Q: What does DFT (r2SCAN) give for a Ga atom (bonded to 4 O; 3.01 Å from the defect) at an O vacancy (charge +2; the missing O was bonded to 1 In and 2 Ga; nearest metals In at 2.0 Å, Ga at 2.7 Å, Ga at 3.0 Å, Ga at 3.2 Å and Ga at 3.7 Å) in low-density amorphous structure of InGaZnO$_4$ at 4.75 grams per cubic centimetre (remark: such values missed their lab check; a learned potential made the glass; includes a lasting rearrangement of the glass)?
A: The ⁷¹Ga quadrupolar coupling constant C_Q is 27.9 MHz and the EFG tensor asymmetry is 0.43.